Calculated properties

| crystal | space group | case | theory | remark | result |
|---|---|---|---|---|---|
| interstitial F at the coincidence interface of Al3Sc(111) with N-terminated wurtzite AlN(000-1) | - | one solute atom per 1.16 nm², matched at 4:13 surface cells, rotated by 13.9°, AlN strained by 3.2% and 3.2% | r2SCAN | this method missed its lab check; an idealized interface, with no sites tried inside the AlN; the conductor would break within itself first; the fracture surfaces are metastable | Rice-Wang change in the work of separation per solute atom (negative if embrittling) (solute on the Al3Sc fracture surface) -0.95 eV; change in the work of separation per area (solute on the Al3Sc fracture surface) -0.13 J/m² |
| the reaction SiF* → F* + Si* on Si-terminated tetragonal WSi2(112) precovered with 4.8 Cl per nm² | - | 1.24 nm² cell | RPBE//rev-vdW-DF2 | not checked against measurements; the surface itself rearranges; the layer rearranges into a higher form than its reference, and a lower one may exist | reaction energy (each species adsorbed separately) 0.42 eV |
| Ru(Me-amd)2(CO)2 adsorbed on Al-terminated RuAl(100) | - | Me-amd: N,N'-dimethylacetamidinate | detailed balance with unit sticking on rev-vdW-DF2 | this method missed its lab check on binding energies | log10 of the desorption rate constant in s⁻¹ (200 °C) -1.2; log10 of the desorption rate constant in s⁻¹ (300 °C) 2.9 |
| osmium monosilicide | Pm-3m, No. 221 | free-standing (110) nanofilm (thickness 0.42 nm), 2-layer slab at 300 K, current in the [001] direction | PBEsol on rescaled r²SCAN geometries | not checked against measurements | ballistic conductance per width 5.49 G₀/nm; ballistic conductance per cross-sectional area 1.02 ×10¹⁵ S/m²; ratio to the bulk's ballistic conductance per area 2.30; ratio to the bulk's conductivity (at the same constant relaxation time) 0.895 |
| amorphous Si2N2O terminated with 1.7 NH2, 3.4 OH and 3.4 NH per nm² | - | F atom (bonded to W; one of 6 alike) of intact adsorbed WF6, surface coverage 0.85 nm⁻² | HSE06 ΔSCF on r²SCAN+rVV10 geometries | not checked against measurements; one small patch, and a learned potential made the glass; the surface is metastable, as it has a lower form; a bond of the surface opens; less sure, as electrons probably drifted into a level that the hole pulls down | core-level F 1s binding-energy shift (relative to F bonded to W in gaseous WF6) -3.86 eV |
| baddeleyite (zirconium dioxide) | - | F–F complex (F_i–F_O), charge +1, spin 1/2, on the O site with 3 Zr at a mean 2.09 Å, about C1 symmetry, nucleus: Zr with 7 O at 2.06 to 2.27 Å, 2.16 Å from the atom with the most spin | DD-PBE0 on HSE06 geometries | the isotropic part lacks core polarization | axial ⁹¹Zr hyperfine coupling b (A∥ = a + 2b) -0.53 MHz |
| bare β-Si3N4(10-10) | - | surface Si atom (bonded to 3 N; 0.1 Å below the adsorbate-free surface's top heavy atom; one of 2 alike) beside intact adsorbed CO, coverage 0.76 per nm² | HSE06 ΔSCF on r²SCAN+rVV10 geometries | its lab check passed, but had no case like this; a bond of the surface opens; less sure, as electrons probably drifted into a level that the hole pulls down | core-level Si 2p3/2 binding energy (from the vacuum level of the adsorbate-free surface, calibrated to one measured line) 107.94 eV; core-level Si 2p3/2 binding-energy shift (relative to the substrate's own line) 0.50 eV |
| 8.2 Cl atoms nm⁻² on initially bare CoSi2(111) ending in a Si-Co-Si trilayer | - | cell area 1.10 nm² | r²SCAN+rVV10 | from a provisional projection | mean ICOHP of the intact back bonds to Co before the modification (surface Si bonded to 1 Cl of the added atoms) -2.43 eV; mean ICOHP of the intact back bonds to Co after the modification (surface Si bonded to 1 Cl of the added atoms) -1.72 eV |
| cleavage of SiH4* into SiH3* + H* on a tetragonal MoSi2(112) slab terminated by Si and pre-covered by 9.7 CO per nm² | - | A = 1.24 nm² | optB88-vdW//rev-vdW-DF2 | the same calculation in rev-vdW-DF2 missed its lab check on clean surfaces' barriers; the surface itself rearranges; an adsorbed state may be short-lived; the layer has a lower arrangement that the search missed; may include a further rebuilding of the surface; the top lies below the separated reactants or products | activation barrier from the adsorbed reactant 1.08 eV |
| ordered Hf0.5Zr0.5O2 | Pc, No. 7 | Ti–C complex (Ti_Hf–C_O), polar orthorhombic phase, Hf and Zr in alternate (001) planes, charge +1, spin 1/2, on the O site with 2 Hf and 1 Zr at a mean 2.11 Å, about C1 symmetry, nucleus: Hf with 6 O at 2.10 to 2.29 Å and 1 C at 2.29 Å, 2.29 Å from the atom with the most spin | r²SCAN on HSE06 geometries | this charge is never the stable one | net spin on the atom (in its Voronoi cell) 0.054 electrons |
| polar orthorhombic (Pca21) HfO2 with Gd on 6.25% of the cation sites and compensating vacancies on 1.56% of the O sites | - | (001) film, +1% biaxial strain, Hf30Gd2O63 SQS cell, homogeneous polarization switching via Pbcm with O crossing the cation planes | r2SCAN | the same calculation in r2SCAN+rVV10 missed its lab check; real films switch at far lower fields | intrinsic coercive field from the path's steepest slope (forward) 18.9 MV/cm; intrinsic coercive field from the path's steepest slope (backward) 18.8 MV/cm |
| monoclinic gallium(III) oxide | - | K substitutional on Ga, octahedrally coordinated Ga site, q = -2, defect density 1e20 cm⁻³, without phonon-carrier scattering | r²SCAN + T-matrix and Boltzmann transport | this method missed its lab check on dopants that give free carriers | mean phonon-defect scattering rate from the mass change alone (1.5 THz) 0.077 ns⁻¹; mean phonon-defect scattering rate from the mass change alone (2 THz) 0.27 ns⁻¹; mean phonon-defect scattering rate from the mass change alone (3 THz) 1.2 ns⁻¹; mean phonon-defect scattering rate from the mass change alone (4 THz) 7.6 ns⁻¹; mean phonon-defect scattering rate from the mass change alone (6 THz) 23 ns⁻¹ |
| initially bare hexagonal La2O3(0001), after replacing 0.8 O per nm² by 2 F each | - | 1.20 nm² cell | r²SCAN+rVV10 | - | shift of the vacuum level from the unmodified surface (against the potential deep in the slab) 0.03 eV |
| peracetic acid (PAA) oxidation of the Si–Si bond of the Si model cluster Si(OH)3–Si(SiH3)3 in aqueous solution | - | 3 additional explicit water molecules, 1 M etchant, stepwise oxidation | ωB97M-V/C-PCM//B3LYP-D4 | this method missed its lab check; in ωB97M-V/SMD it lies below a neighboring minimum, so is no barrier from that side | Gibbs energy of the second transition state relative to the separated reactants (H transfer, 25 °C) 56.8 kJ/mol |
| a Ge dangling bond (backed by three O) near the interface of GeO2 on Ge(001) | - | 3.7 Å into the amorphous GeO2 from interface 2, total charge 0, reaction: Ge-H + NH3 → Ge-NH2 + H2 | HSE06 | one path at one site in one model; the bonds that change differ from those named; not checked against measurements | energy of the initial state relative to the neutral passivated site alone and NH3 in the gas 0.36 eV; energy of the transition state relative to the neutral passivated site alone and NH3 in the gas 1.64 eV |
| BAs (F-43m) with 3.12% of the As atoms replaced by O (1.1×10²¹ cm⁻³) | - | non-SOC calculation, ordered array of charge-neutral dopants, local symmetry C_2v, undoped lattice constants from r2SCAN | r2SCAN | not checked against measurements; another form is close in energy, and other methods may prefer it | computed gap between the doped cell's filled and empty bands (at the sampled k-points) 0.213 eV |
| ordered In0.5Al0.5P | P-4m2, No. 115 | Gd substitutional on In | HSE06 | - | distance from the Gd atom to its nearest neighbour, P (charge 0) 2.67 Å; displacement of the Gd atom from the lattice site (charge 0) 0.02 Å |
| OH⁻-induced Si–Si cleavage of SiF3-SiH2SiH3 in water (cluster model for Si) | - | 3 extra explicit H2O, [etchant] = 1 M, associative pathway | LC-ωPBE-D3(BJ)/SMD//B3LYP-D4 | this method missed its lab check; no saddle was found, so a constrained structure stands in for it | Gibbs energy of the first transition state relative to the separated reactants (Si-O forms, 25 °C) 49.1 kJ/mol |
| non-crystalline Ru36Ta54C10 | - | melted and then quenched | LDA on PBEsol geometries | a learned potential made the glass | density of states at the Fermi level 0.72 states/(eV atom) |
| CH2CCH2 adsorbed on Al/Cu-terminated η2-CuAl(001) (axes b < c < a) | - | - | RPBE//rev-vdW-DF2 | the same calculation in rev-vdW-DF2 missed its lab check on binding energies | harmonic free energy of adsorption at 10 Pa (200 °C) -0.25 eV; harmonic free energy of adsorption at 10 Pa (300 °C) 0.02 eV; harmonic free energy of adsorption at 10 Pa (400 °C) 0.29 eV |
| the reaction Si3H8* → SiH3SiHSiH3* + H* on Ni-terminated δ-Ni2Si(100) (axes b < a < c) precovered with 2.9 PF3 per nm² | - | 1.05 nm² cell | optB88-vdW//rev-vdW-DF2 | not checked against measurements; the layer rearranges into a higher form than its reference, and a lower one may exist; an adsorbate has partly split; it may split as it lands | reaction energy (each species adsorbed separately) -0.14 eV |
| tin-doped anatase TiO2 (I41/amd), 6.25% Ti-site substitution, 1.8×10²¹ cm⁻³ | - | periodic dopants in charge state q = 0, undoped lattice parameters from r2SCAN, w/o SOC | LAK on r²SCAN geometries | the same calculation in HSE06 missed its lab check | computed change in the band gap on doping (between the host-like band edges) 0.081 eV |
| wurtzite gallium nitride | P6_3mc, No. 186 | Ca–Ca complex (Ca_Ga–Ca_Ga), charge -1, spin 1/2, about Cs symmetry, nucleus: Ga with 4 N at 1.94 to 1.96 Å, 3.36 Å from the atom with the most spin | HSE06 | the isotropic part lacks core polarization | isotropic ⁶⁹Ga hyperfine coupling a -9.02 MHz; axial ⁶⁹Ga hyperfine coupling b (A∥ = a + 2b) 0.46 MHz |
| α-cristobalite SiO2(101) with 4.9 single silanols per nm² | - | reaction O-Ta(NMe2)4* → O-Ta(NMe2)2(NMeCH2)* + HNMe2 (hydrogen transfer between ligands; following O-H* + Ta(NMe2)5 → O-Ta(NMe2)4* + HNMe2; the grafted Ta is bonded to one O of the surface), 1.63 nm² cell | HSE06-D3(BJ)//r²SCAN+rVV10 | - | computed gap of the thin slab with its surface states (before the step) 4.72 eV; highest occupied level of the slab (before the step, relative to vacuum) -5.68 eV; lowest unoccupied level of the slab (before the step, relative to vacuum) -0.96 eV; computed gap of the thin slab with its surface states (at the transition state) 4.10 eV; computed gap of the thin slab with its surface states (after the step, with any gaseous product gone) 4.98 eV; highest occupied level of the slab (after the step, with any gaseous product gone, relative to vacuum) -5.92 eV |